Calculated properties

Calculations on an O vacancy (charge +1; the missing O was bonded to 2 In and 1 Ga; nearest metals Ga at 1.8 Å, In at 2.3 Å, In at 2.6 Å, Zn at 2.7 Å and Ga at 3.1 Å) in amorphous InGaZnO4 of low density (4.75 g/cm³) with r2SCAN (remark: not checked against measurements; a learned potential made the glass; this form is never the stable one in HSE06) yield an In, Ga and H hyperfine-induced ESR width (SD of the full spectrum about its centre) of 77.4 mT, an rms EPR linewidth ΔB<sub>rms</sub> (whole pattern, In, Ga and H hyperfine structure, top-contributing nucleus left out) of 32.3 mT and a spin participation ratio (as a fraction of a cell of about 170 atoms) of 0.040. Calculations on the reaction Co(CO)(NO)* → Co(NO)* + CO* on Si-terminated CoSi2(111) with harmonic transition-state theory on rev-vdW-DF2 (remark: this method missed its lab check on barriers; no saddle, as the path falls straight to the products) yield a 200 °C forward rate constant, log10(k/s⁻¹) of 6.1, a 300 °C forward rate constant, log10(k/s⁻¹) of 7.5, a 400 °C forward rate constant, log10(k/s⁻¹) of 8.5 and a log10 of the reverse rate constant in s⁻¹ at 300 °C, per site at unit coverages of 0.6. With r2SCAN+rVV10, we obtain for a surface Si atom (bonded to 4 N, and to O of the adsorbate; 1.7 Å below the adsorbate-free surface's top heavy atom) beside intact adsorbed MeCHO on amorphous Si<sub>3</sub>N<sub>4</sub> bearing 4.3 NH<sub>2</sub> groups and 4.3 NH groups per square nanometer (coverage 0.86 per nm²) (remark: one small patch, and a learned potential made the glass; the surface is metastable, as it has a lower form; at best metastable, as a reacted form is lower) a length of the shortest silicon–nitrogen bond of 1.75 Å, a longest Si–N bond of 1.92 Å and a length of the Si-O bond to the adsorbed species of 1.76 Å. With LAK on r2SCAN geometries, we obtain for SiGe (F-43m) with Sb on 1.56% of the Ge sites (3.7×10²⁰ cm⁻³) (ordered alloy, periodic array of neutral dopants, at the undoped r2SCAN lattice, no spin-orbit coupling) (remark: not checked against measurements) a penetration of the Fermi level into the conduction band of 0.141 eV. With CCSD(T)//ωB97X-D3(BJ), we obtain for the vapor-phase ligand metathesis of MoO<sub>2</sub>Cl<sub>2</sub> with SiH<sub>2</sub>Cl<sub>2</sub> giving MoH(O)<sub>2</sub>Cl and SiHCl<sub>3</sub> (remark: not checked against measurements; its basis overbinds saddles with such heavy atoms, so the barrier is probably too low) an activation enthalpy at 298 K relative to the separated reactants on the singlet surface of 99.6 kJ/mol. Calculations on the reaction Ru(tmm)(CO)3 → Ru(tmm)(CO)2* + CO (Ru(tmm)(CO)3 = tricarbonyl(trimethylenemethane)ruthenium) at a full inhibitor layer of trimethoxy(propyl)silane (bound by Si(nPr)(OMe)3 + H* → SiC5H13O2* + CH4O; 2.8 per nm²), less one molecule per cell, on amorphous SiO2 with 4.1 OH per nm² (1.45 nm² cell) with r2SCAN+rVV10 (remark: not checked against measurements; one patch of a glass that a learned potential made; the separated products may be too high; the slab has a lower form) yield a reaction energy including product desorption, relative to the separated reactants of 0.73 eV. Calculations on an inhibitor layer of (dimethylamino)trimethylsilane (bound by SiMe3(NMe2) + H* → SiC3H9* + C2H7N) on Ge(100) (2×1) reconstructed surface with every dimer atom capped by one H (1.28 nm² cell) with r2SCAN+rVV10 (remark: this method missed its lab check on layers' densities and losses; this layer may not form) yield an incremental reaction energy per molecule from 0 to 0.8 molecules per nm² of -0.10 eV, an incremental reaction energy per molecule from 0.8 to 1.6 molecules per nm² of -0.13 eV and an incremental reaction energy per molecule from 1.6 to 2.3 molecules per nm² of 0.16 eV. Calculations on the gas-phase reaction GeMe4 → GeMe3 + Me with r2SCAN-D4//PBE0-D3(BJ) yield a BDE at 298 K of 312.0 kJ/mol. Calculations on gallium-site gold (Au<sub>Ga</sub>) in α-GaN with HSE06 yield a zero-phonon energy for electron capture at a centre of charge 0 of 1.67 eV, an E<sub>rel</sub> (e⁻ capture at q = 0) of 0.41 eV, an average phonon energy ⟨ħω⟩ for electron trapping at a defect of charge 0 of 68 meV, a lower-bound estimate of the Huang–Rhys parameter S for electron trapping in charge state 0 of 6.0, a configuration-coordinate crossing-point barrier for electron capture by the 0 charge state of 0.96 eV and a peak photon energy emitted if electron capture by the 0 charge state is radiative of 1.26 eV. With rev-vdW-DF2, we obtain for H substituting for one Ti atom at a depth of 1.0 Å in Si-terminated C54 TiSi<sub>2</sub>(111) (axes a < b < c, H sits at the side of the vacancy, whose formation is included) (remark: this method missed its lab check on pure metals; the clean surface is partly reconstructed) a substitution energy (H taken from gaseous ½ H2, Ti returned to solid Ti) of 2.40 eV and an E<sub>seg</sub> (vs. equivalent site 4.7 Å deep, negative when this site is preferred) of -1.49 eV. With r2SCAN+rVV10, we obtain for the ligand transfer F* + SiCl4 → Cl* + SiFCl3, which hands Cl to a top Al atom (originally bonded to 3 O and 3 F) on (0001) surface of fluorinated α-Al<sub>2</sub>O<sub>3</sub>, 15.3 F atoms/nm² (1.37 nm² cell) (remark: this method missed its lab check on barriers; a higher saddle may lie on the way; a surface atom is also pulled from its site) an intrinsic activation energy (relative to the adsorbed reactant) of 3.19 eV, a transition-state energy vs. reactants at infinite separation of 2.87 eV, a reverse activation energy from the adsorbed products of 1.01 eV and a maximum energy climb along the path through desorption, from any state to a later one of 3.19 eV. With rev-vdW-DF2, we obtain for Co_S point defect in suspended monolayer 2H-WS<sub>2</sub> (remark: a lower bound, as the guest's own compounds aren't counted; not checked against measurements) a neutral defect formation energy under W-rich conditions, with μ_Co referenced to hcp Co of 2.98 eV and a neutral defect formation energy under S-rich conditions, with μ_Co referenced to hcp Co of 4.23 eV. Calculations on vacancy-mediated molybdenum diffusion in TaC [#225] (on Ta's site, paired with a vacancy of Ta) with PBEsol on r2SCAN geometries (remark: the same calculation in r2SCAN missed its lab check; a lower path may be missing) yield an activation energy of diffusion at a fixed vacancy concentration of 5.17 eV. Calculations on the decomposition of surface-bound SiH<sub>3</sub>Cl to surface-bound SiH<sub>3</sub> and chlorine adatom on W(110) with r2SCAN+rVV10//rev-vdW-DF2 (remark: not checked against measurements) yield a reaction energy for separately adsorbed reactants and products of -0.86 eV. Calculations on the aqueous cleavage of the Si-O bond of Si(OSiH3)(OH)2-OSiH3 (a cluster model of SiO2) by OH⁻ with N(CH3)4⁺ (3 further explicit waters, etchant at 1 mol/L, its parts already together, associative path) with B3LYP-D4/C-PCM (remark: this method missed its lab check) yield a Gibbs free energy increase at 25 °C between the two points that define the ωB97M-V barrier of 80.6 kJ/mol. With ωB97M-V//ωB97X-D3(BJ), we obtain for the gas-phase dissociation GeMe3(NMe2)⁺ → GeMe2(NMe2)⁺ + CH3 (remark: not checked against measurements) a reaction energy for dissociation at 0 K of 1.76 eV. Calculations on AlCl* → Al* + Cl* on Mo(321) with harmonic transition-state theory on rev-vdW-DF2 (remark: this method missed its lab check on barriers) yield a 200 °C forward rate constant, log10(k/s⁻¹) of 11.7, a 300 °C forward rate constant, log10(k/s⁻¹) of 11.8, a 400 °C forward rate constant, log10(k/s⁻¹) of 11.9, a log10 of the reverse rate constant in s⁻¹ at 300 °C, per site at unit coverages of 7.7 and a log10 of the reaction probability per gas-surface collision at 300 °C of 0.0. Calculations on the decomposition of surface-bound CH<sub>3</sub>C(O)<sub>2</sub>CHC(CH<sub>2</sub>)O to surface-bound CH<sub>3</sub>C(O)<sub>2</sub>CHC(CH)O and hydrogen adatom on Ru(10-11) with rev-vdW-DF2 yield a C–H distance in the transition state, breaking bond of 1.61 Å, a ν‡ (magnitude of the imaginary frequency, fixed slab) of 885 cm-1, a net QTAIM charge on the adsorbate in the transition state of -1.77 e and a change in forward activation energy on including zero-point energy of -0.19 eV. Calculations on B trapped at a vacancy of Al in Al3Sc [Pm-3m] with r2SCAN+rVV10 on rescaled r2SCAN geometries (remark: not checked against measurements) yield a log₁₀ c<sub>v</sub> for 50% B trapping at 100 °C (c<sub>v</sub> in vacancies per host atom) of -13.6, a log₁₀ c<sub>v</sub> for 50% B trapping at 400 °C (c<sub>v</sub> in vacancies per host atom) of -8.2 and a log₁₀ c<sub>v</sub> for 50% B trapping at 800 °C (c<sub>v</sub> in vacancies per host atom) of -5.7. With RPBE on rescaled rev-vdW-DF2 geometries, we obtain for indium replacing one host atom in the outermost plane of the tantalum (110) surface (remark: the same calculation in rev-vdW-DF2 missed its lab check on pure metals) an energy change on replacing one tantalum atom with indium drawn from gaseous InH<sub>3</sub> less 3/2 H<sub>2</sub>, the removed atom going to solid tantalum of -2.53 eV and an E<sub>seg</sub> (vs. equivalent site 4.6 Å deep, negative when this site is preferred) of -1.13 eV. Calculations on t-Hf<sub>0.5</sub>Zr<sub>0.5</sub>O<sub>2</sub>:Ga (P42/nmc) with 12.5% Ga on the cation sublattice and 3.12% charge-compensating V_O on the O sublattice (clamped to the polar phase's (001) plane at +2% biaxial strain, in its own lowest orientation, one quasi-random Hf14Zr14Ga4O62 cell) with r2SCAN (remark: not checked against measurements; the tetragonal cell is distorted, and is tetragonal only on average) yield a minimum pseudocubic lattice parameter of 5.029 Å, a b<sub>pc</sub> (a<sub>pc</sub> ≤ b<sub>pc</sub> ≤ c<sub>pc</sub>) of 5.127 Å and a maximum pseudocubic lattice parameter of 5.377 Å. With r2SCAN-D4/SMD//B3LYP-D4, we obtain for the aqueous-phase scission of the Si-C linkage by F⁻ in the Si(OSiH<sub>3</sub>)<sub>3</sub>-CH<sub>3</sub> cluster representing a low-κ organosilicate dielectric (3 further explicit waters, etchant at 1 mol/L, associative path) (remark: this method missed its lab check; B3LYP-D4 and ωB97M-V disagree, so the saddle may be misplaced) a largest free energy barrier at 25 °C measured from the reactants or any preceding minimum of 173.4 kJ/mol and a log10 of the reaction rate per bond in 1/s from the Eyring equation at 25 °C with 1 M etchant of -17.6. With LAK + Boltzmann transport with a constant mean free path, we obtain for Li<sub>2</sub>AgIn [#216] (r2SCAN structure) (remark: not checked against measurements) an orbital MR (B ⊥ I, Bλ = 100 T nm, three-axis average) of 0.49 %, an orbital MR (B ⊥ I, Bλ = 1000 T nm, three-axis average) of 18 %, a relative resistivity change from orbital motion in a longitudinal magnetic field, averaged over three axes at Bℓ = 100 T nm of 0.28 % and a relative resistivity change from orbital motion in a longitudinal magnetic field, averaged over three axes at Bℓ = 1000 T nm of 9.3 %. With PBE0-D3(BJ)//ωB97X-D3(BJ), we obtain for the gas-phase dissociative ionization e⁻ + MoMeF5 → MoF5 + CH3⁺ + 2 e⁻ (remark: not checked against measurements) a thermochemical threshold E<sub>th</sub>(0 K) of 11.02 eV.